First-principles data

Formula & Symmetry & Functional & E$_{g}$^dir − E$_{g}$ (DD-r2SCANH) [eV] \\
\hline
scheelite-type BaMoO4 & I41/a & DD-r2SCANH with spin-orbit coupling & 0.00 \\
GaHg$_{2}$Te$_{3}$I & Cm, No. 8 & DD-r2SCANH with spin-orbit coupling & 0.00 \\
Rb3MgTiBr9 & P63 & DD-r2SCANH with spin-orbit coupling & 0.02 \\
GaBeNS & P3m1, No. 156 & DD-r2SCANH with spin-orbit coupling & 0.00 \\
Si3F10 & P1 & DD-r2SCANH & 0.00 \\
W$_{2}$SnTi$_{2}$PbO$_{12}$ & Pc, No. 7 & DD-r2SCANH with spin-orbit coupling & 0.00 \\
Mg$_{11}$Ba$_{2}$Tl$_{2}$Sb$_{2}$F$_{34}$ & P-1, No. 2 & DD-r2SCANH with spin-orbit coupling & 0.06 \\
AlLaLi$_{2}$Se$_{4}$ & I-42m, No. 121 & DD-r2SCANH with spin-orbit coupling & 0.29 \\
Be$_{2}$CdHgTe$_{4}$ & I-42m, No. 121 & DD-r2SCANH with spin-orbit coupling & 0.30 \\
Ga$_{2}$ZnGeN$_{4}$ & Pc, No. 7 & DD-r2SCANH with spin-orbit coupling & 0.00 \\
calcite-type AlBO3 & R-3c & DD-r2SCANH & 0.11 \\
AlIrSi & Aea2, No. 41 & DD-r2SCANH with spin-orbit coupling & 0.09 \\
ZrGe2O6 & P-31m & DD-r2SCANH with spin-orbit coupling & 0.18 \\
Mg3GeSb4(BF4)4F18 & R3 & DD-r2SCANH with spin-orbit coupling & 0.04 \\
SnZrO$_{4}$ & P2/c, No. 13 & DD-r2SCANH with spin-orbit coupling & 0.18 \\
Al$_{4}$GaP$_{5}$ & R3m, No. 160 & DD-r2SCANH with spin-orbit coupling & 0.31 \\
GaBiO$_{3}$ & Cm, No. 8 & DD-r2SCANH with spin-orbit coupling & 0.74 \\
magnesium hexafluorosilicate & R-3, No. 148 & DD-r2SCANH & 0.00 \\
Al$_{2}$CaCO$_{2}$ & P-3m1, No. 164 & DD-r2SCANH & 0.91 \\
Be$_{2}$ZnHgTe$_{4}$ & Pmm2, No. 25 & DD-r2SCANH with spin-orbit coupling & 0.00 \\
Sn$_{4}$Tl$_{3}$CsS$_{6}$ & P-1, No. 2 & DD-r2SCANH with spin-orbit coupling & 0.01 \\
CsAlS2 & C2/c & DD-r2SCANH with spin-orbit coupling & 0.01 \\
Be$_{2}$Si$_{2}$C$_{3}$ & P4$_{2}$/nmc, No. 137 & DD-r2SCANH & 0.15 \\
zinc-blende aluminum nitride & - & DD-r2SCANH & 1.03 \\